Compound & Space group & Functional & Formation energy [eV/atom] \\
\hline
Cs19K5Sn24 & F-43m & DFT-r2SCAN & -0.27 \\
orthorhombic Ni$_{4}$BeSi & Pmn2$_{1}$, #31 & DFT-r2SCAN & -0.42 \\
Ni3Zn & Pm-3m & DFT-PBE & -0.11 \\
triclinic LiCoBO$_{3}$ & P$\bar{1}$, #2 & r²SCAN+U & -2.17 \\